Simulation summary

CdTe (F-43m, No. 216), strained along the (100) plane normal, no lateral cell relaxation | DFT (r2SCAN) (remark: past the first instability in r2SCAN) | elastic strain energy per atom under a tensile strain of 45% 760.9 meV atom⁻¹ | elastic strain energy per atom under a tensile strain of 48% 838.6 meV atom⁻¹ | elastic strain energy per atom under a tensile strain of 51% 916.4 meV atom⁻¹ | elastic strain energy per atom under a tensile strain of 54% 994.0 meV atom⁻¹ | elastic strain energy per atom under a tensile strain of 57% 1070.7 meV atom⁻¹
AlN (P63mc), ordered alloy with C on 1 of 8 Al sites, wurtzite structure, neutral Al7CN8 cell of symmetry Cm, in tension along [0001], other stresses relaxed | DFT (r2SCAN) (remark: the cell distorts with no load, and only one orientation of that was followed) | elastic strain energy per atom under a tensile strain of 12.8% 153.0 meV atom⁻¹ | elastic strain energy per atom under a tensile strain of 13.1% 158.7 meV atom⁻¹ | elastic strain energy per atom under a tensile strain of 13.4% 164.7 meV atom⁻¹ | elastic strain energy per atom under a tensile strain of 13.8% 170.6 meV atom⁻¹
InAs (F-43m), in shear on (111) along [1-10], other stresses relaxed | DFT (r2SCAN) | E_strain at shear strain γ = 1.4% 0.4 meV atom⁻¹ | E_strain at shear strain γ = 3.5% 2.4 meV atom⁻¹ | E_strain at shear strain γ = 7% 9.7 meV atom⁻¹ | E_strain at shear strain γ = 10.5% 21.6 meV atom⁻¹ | E_strain at shear strain γ = 14% 37.8 meV atom⁻¹ | E_strain at shear strain γ = 17.5% 57.6 meV atom⁻¹
PdSi (Pnma, No. 62), MnP-type phase, lattice parameters b < a < c, shear deformation in the (001)[010] system with relaxation of the other stresses | DFT (r2SCAN) | E_strain at shear strain γ = 1.4% 0.8 meV atom⁻¹ | E_strain at shear strain γ = 3.5% 4.8 meV atom⁻¹ | E_strain at shear strain γ = 7% 18.9 meV atom⁻¹ | E_strain at shear strain γ = 10.5% 40.2 meV atom⁻¹
Ru (Fm-3m, No. 225), stretched along [221], otherwise unconstrained | DFT (r2SCAN) (remark: past the first instability in r2SCAN) | elastic strain energy per atom under a tensile strain of 5% 51.5 meV atom⁻¹ | elastic strain energy per atom under a tensile strain of 7.5% 108.4 meV atom⁻¹ | elastic strain energy per atom under a tensile strain of 10% 180.1 meV atom⁻¹ | elastic strain energy per atom under a tensile strain of 12.5% 261.8 meV atom⁻¹ | elastic strain energy per atom under a tensile strain of 15% 348.1 meV atom⁻¹ | elastic strain energy per atom under a tensile strain of 16.2% 390.7 meV atom⁻¹
NaCl (Fm-3m, No. 225), (111)[11-2] shear loading, all other σij = 0 | DFT (r2SCAN) | E_strain at shear strain γ = 21% 56.9 meV atom⁻¹ | E_strain at shear strain γ = 24.5% 75.7 meV atom⁻¹
MgF2 (P4_2/mnm, No. 136), rutile-type, pulled along [100] with all other stress components at zero | DFT (r2SCAN) | elastic strain energy per atom under a tensile strain of 30% 199.1 meV atom⁻¹ | elastic strain energy per atom under a tensile strain of 32.5% 222.3 meV atom⁻¹
ZrS2 (P-3m1, No. 164), 1T polytype, shear on the (0001) plane along [2-1-10], all other stress components relaxed | r2SCAN+rVV10 (remark: the indices depend on the axes' setting, which may be turned 180° about c from the usual one) | E_strain at shear strain γ = 9.6% 4.8 meV atom⁻¹ | E_strain at shear strain γ = 10.5% 5.4 meV atom⁻¹ | E_strain at shear strain γ = 14% 7.5 meV atom⁻¹
IrAl3 (P6_3/mmc, No. 194), Na3As structure, under uniaxial tensile stress along [2-1-10] | DFT (r2SCAN) | elastic strain energy per atom under a tensile strain of 1% 0.6 meV atom⁻¹ | elastic strain energy per atom under a tensile strain of 2.5% 3.9 meV atom⁻¹
Ge (Fd-3m), ordered alloy with Pb on 1 of 16 Ge sites, neutral Ge15Pb cell of symmetry F-43m, in shear on (111) along [11-2], other stresses relaxed | DFT (r2SCAN) | E_strain at shear strain γ = 1.4% 0.6 meV atom⁻¹ | E_strain at shear strain γ = 3.5% 3.6 meV atom⁻¹ | E_strain at shear strain γ = 7% 13.9 meV atom⁻¹ | E_strain at shear strain γ = 10.5% 29.8 meV atom⁻¹ | E_strain at shear strain γ = 14% 50.3 meV atom⁻¹ | E_strain at shear strain γ = 17.5% 74.3 meV atom⁻¹
MoP (P-6m2, No. 187), WC-type crystal, [2-1-10] shear loading on (0001), cell otherwise free to relax | DFT (r2SCAN) (remark: past the first instability in r2SCAN) | E_strain at shear strain γ = 24.5% 379.6 meV atom⁻¹ | E_strain at shear strain γ = 28% 467.4 meV atom⁻¹ | E_strain at shear strain γ = 31.5% 554.0 meV atom⁻¹
ZnO (P63mc), wurtzite structure, in tension along [2-1-13], other stresses relaxed | DFT (r2SCAN) | elastic strain energy per atom under a tensile strain of 20.6% 162.7 meV atom⁻¹
RuSi (Pm-3m, No. 221), (110)[001] shear loading, all other σij = 0 | DFT (r2SCAN) | E_strain at shear strain γ = 1.4% 0.6 meV atom⁻¹ | E_strain at shear strain γ = 3.5% 3.6 meV atom⁻¹ | E_strain at shear strain γ = 7% 16.0 meV atom⁻¹ | E_strain at shear strain γ = 10.5% 37.6 meV atom⁻¹
ZrO2 (P4_2/nmc, No. 137), tetragonal structure, uniaxial tension along [110], other stresses relaxed | DFT (r2SCAN) (remark: past the first instability in r2SCAN) | elastic strain energy per atom under a tensile strain of 35% 1297.3 meV atom⁻¹ | elastic strain energy per atom under a tensile strain of 37.5% 1456.9 meV atom⁻¹ | elastic strain energy per atom under a tensile strain of 40% 1621.8 meV atom⁻¹ | elastic strain energy per atom under a tensile strain of 42.5% 1791.3 meV atom⁻¹ | elastic strain energy per atom under a tensile strain of 45% 1964.2 meV atom⁻¹ | elastic strain energy per atom under a tensile strain of 47.5% 2139.2 meV atom⁻¹
NbN (Fm-3m, No. 225), isotropic in-plane tensile strain, (110) orientation, out-of-plane lattice spacing optimized | DFT (r2SCAN) (remark: in r2SCAN the structure is unstable, or nearly so, even before it's strained) | elastic strain energy per atom under a biaxial strain of 8% 174.7 meV atom⁻¹ | elastic strain energy per atom under a biaxial strain of 10% 248.3 meV atom⁻¹ | elastic strain energy per atom under a biaxial strain of 12% 334.8 meV atom⁻¹ | elastic strain energy per atom under a biaxial strain of 14% 436.2 meV atom⁻¹ | elastic strain energy per atom under a biaxial strain of 16% 552.9 meV atom⁻¹ | elastic strain energy per atom under a biaxial strain of 18% 683.4 meV atom⁻¹
HfN (Fm-3m, No. 225), (110)[1-10] shear loading, all other σij = 0 | DFT (r2SCAN) | E_strain at shear strain γ = 1.4% 1.9 meV atom⁻¹ | E_strain at shear strain γ = 3.5% 11.4 meV atom⁻¹ | E_strain at shear strain γ = 7% 43.9 meV atom⁻¹